At the MGGAC level, Cs2BaCd2Se4 (#12) (remark: doubtful) shows a hole conductivity effective mass (directional harmonic mean) of 1.312 m0.